Computed values

reaction RhCp(CO)2* → Rh(CO)2* + (Cp)* on Rh(111) precovered with 7.6 CO per nm², 1.57 nm² surface supercell
functional: RPBE//rev-vdW-DF2
remark: DFT didn't follow the whole path
activation barrier from the adsorbed reactant: 2.44 eV
energy of the transition state relative to the gas-phase reactant: 2.38 eV

the reaction Me-amd* → CH3NC(CH3)NCH2* + H* on Ru(10-15) precovered with 23.6 B per nm², 1.35 nm² cell, Me-amd: N,N'-dimethylacetamidinate
functional: RPBE//rev-vdW-DF2
remark: the surface itself rearranges; the layer rearranges into a higher form than its reference, and a lower one may exist; the barrier may be far too high, as the path may not begin at the reactant's lowest pose; the search may have missed a lower arrangement of the layer; the barrier may be too low, as DFT didn't follow the whole path
activation barrier from the adsorbed reactant: 1.57 eV

the reaction CH2C(C)CH2* → CH2C(C)CH* + H* on Al/Ru-terminated RuAl(110)
functional: optB88-vdW//rev-vdW-DF2
remark: the same calculation in rev-vdW-DF2 missed its lab check
activation barrier from the adsorbed reactant: 0.74 eV

bond cleavage in (CH₃)₃CNH₂* to yield CH₃C(CH₂)(CH₃)NH₂* and H* on Ir(111) with an acetylacetonate adlayer of 3.1 ligands nm⁻², 1.61 nm² cell, acac: acetylacetonate
functional: optB88-vdW//rev-vdW-DF2
remark: the same calculation in rev-vdW-DF2 missed its lab check on clean surfaces' barriers; the layer rearranges into a higher form than its reference, and a lower one may exist; the layer has a lower arrangement that the search missed; the search may have missed a lower arrangement of the layer
activation barrier from the adsorbed reactant: 0.78 eV

reaction Al(Me-amd)(C2H5)* → Al(Me-amd)* + C2H5* on Al/Cu-terminated θ-CuAl2(101), Me-amd: N,N'-dimethylacetamidinate
functional: rev-vdW-DF2
remark: this method missed its lab check
activation barrier from the adsorbed reactant: 0.67 eV

formation of CoCl* and Cl* from CoCl₂* on the Co/Si-terminated CoSi(100) slab with N(CH₃)₂ preadsorbed at a surface density of 3.4 nm⁻², 1.17 nm² surface supercell
functional: RPBE//rev-vdW-DF2
activation barrier from the adsorbed reactant: 0.37 eV
reverse activation barrier from the separately adsorbed products: 1.10 eV
energy of the transition state relative to the gas-phase reactant: -1.14 eV
energy of the transition state less that on the clean surface, both relative to the gas: 0.96 eV

elementary step CCHCHO* + * → CCHCO* + H* on Pt(111)
functional: RPBE//rev-vdW-DF2
activation barrier from the adsorbed reactant: 0.51 eV

reaction Al(N(CH3)2)I* → AlI* + N(CH3)2* on Al/Cu-terminated η2-CuAl(001) (axes b < c < a)
functional: optB88-vdW//rev-vdW-DF2
remark: the same calculation in rev-vdW-DF2 missed its lab check; a lower path, on which other bonds change too, may exist
activation barrier from the adsorbed reactant: 1.16 eV

reaction Ta(NH3)Cp(CO)2* → TaCp(CO)2* + NH3* on N-terminated ε-TaN(10-11)
functional: optB88-vdW//rev-vdW-DF2
remark: the same calculation in rev-vdW-DF2 missed its lab check; a bond is so stretched that an adsorbate may be little more than its pieces; a pose with a barely broken bond is lower; further bonds break past the saddle
activation barrier from the adsorbed reactant: 0.52 eV

elementary step SiH₂Cl₂* → SiHCl₂* + H* on NiSi₂(111) (Si termination) with CH₂CHCH₂ pre-adsorbed at 5.2 per nm², 1.15 nm² surface supercell
functional: r2SCAN+rVV10//rev-vdW-DF2
remark: the same calculation in rev-vdW-DF2 missed its lab check on clean surfaces' barriers; the surface itself rearranges; the layer has a lower arrangement that the search missed; the barrier may be too high, as the path starts above the reactants' lowest state; the layer rearranges into a higher form than its reference, and a lower one may exist; the search may have missed a lower arrangement of the layer
activation barrier from the adsorbed reactant: 1.72 eV
reverse activation barrier from the separately adsorbed products: 2.03 eV

reaction cyclo[C(CH3)(NCH3)N(CH3)SiH]* → SiHC(CH3)(NCH3)2* on Ni/Si-terminated NiSi(010) (axes b < a < c)
functional: r2SCAN+rVV10//rev-vdW-DF2
remark: the same calculation in rev-vdW-DF2 missed its lab check
activation barrier from the adsorbed reactant: 0.30 eV

the reaction SiHCl3* → SiHCl2* + Cl* on Si-terminated PtSi(011) (axes b < a < c) precovered with 5.1 F per nm², 1.58 nm² cell
functional: r2SCAN+rVV10//rev-vdW-DF2
remark: the same calculation in rev-vdW-DF2 missed its lab check on clean surfaces' barriers
activation barrier from the adsorbed reactant: 1.80 eV
energy of the transition state relative to the gas-phase reactant: 1.37 eV

the reaction CH3OH* → CH2OH* + H* on Mo(110) precovered with 8.9 Cl per nm², 1.12 nm² cell
functional: r2SCAN+rVV10//rev-vdW-DF2
remark: the same calculation in rev-vdW-DF2 missed its lab check on clean surfaces' barriers; the layer rearranges into a higher form than its reference, and a lower one may exist
activation barrier from the adsorbed reactant: 1.42 eV
reverse activation barrier from the separately adsorbed products: 0.53 eV
energy of the transition state relative to the gas-phase reactant: 1.18 eV

the reaction Al(CH3CH(CH2)CH3)Cl* → Al(CH3CH(CH2)CH3)* + Cl* on Al-terminated D023-ZrAl3(110)
functional: rev-vdW-DF2
remark: this method missed its lab check
activation barrier from the adsorbed reactant: 0.13 eV

reaction Ni(CH2CHCH2)(Cp)* → Ni(CH2CHCH2)* + (Cp)* on Al/Ni-terminated NiAl(110) precovered with 2.1 CH3CH(CH2)CH3 per nm², 0.94 nm² surface supercell
functional: RPBE//rev-vdW-DF2
remark: DFT didn't follow the whole path; the reactant is unbound in this method, so this means little
activation barrier from the adsorbed reactant: 1.34 eV

H atom transfer from adsorbed AlH(CH₃)₂ to the Al-terminated Ni₂Al₃(101̄1) surface, leaving Al(CH₃)₂*
functional: optB88-vdW//rev-vdW-DF2
remark: the same calculation in rev-vdW-DF2 missed its lab check
activation barrier from the adsorbed reactant: 0.64 eV
energy of the transition state relative to the gas-phase reactant: -1.26 eV

SiH₂I₂* dissociating to SiHI₂* and H* on δ-Ni₂Si(100) (b < a < c), Ni-terminated and precovered with 22.9 Ni/nm², 1.05 nm² surface supercell
functional: r2SCAN+rVV10//rev-vdW-DF2
remark: the same calculation in rev-vdW-DF2 missed its lab check on clean surfaces' barriers; may include the slab's own magnetism; it may split as it lands; the saddle is mainly another motion than the bond's breaking; further bonds break past the saddle
activation barrier from the adsorbed reactant: 0.13 eV

*CH₃F → *CH₃ + *F on the Co/Si-terminated CoSi₂(110) facet
functional: RPBE//rev-vdW-DF2
activation barrier from the adsorbed reactant: 1.00 eV
energy of the transition state relative to the gas-phase reactant: 1.07 eV

H atom transfer from adsorbed CHNH₂ to the Si-terminated Mo₅Si₃(110) surface, leaving CNH₂*
functional: optB88-vdW//rev-vdW-DF2
remark: the same calculation in rev-vdW-DF2 missed its lab check
activation barrier from the adsorbed reactant: 0.64 eV

Hf(HBr)(NH₂)Br₃(ads) → Hf(NH₂)Br₃(ads) + HBr(ads) on mixed-terminated (Hf/N) HfN(100)
functional: r2SCAN+rVV10//rev-vdW-DF2
remark: the same calculation in rev-vdW-DF2 missed its lab check; freeing the products takes more than this barrier; a reactant or product has no intact minimum
activation barrier from the adsorbed reactant: 0.23 eV

the reaction cyclo[CH(SiH2)CHCHCHCH]* → cyclo[CH(SiH)CHCHCHCH]* + H* on Mo/Si-terminated tetragonal MoSi2(110)
functional: r2SCAN+rVV10//rev-vdW-DF2
remark: the same calculation in rev-vdW-DF2 missed its lab check
activation barrier from the adsorbed reactant: 0.30 eV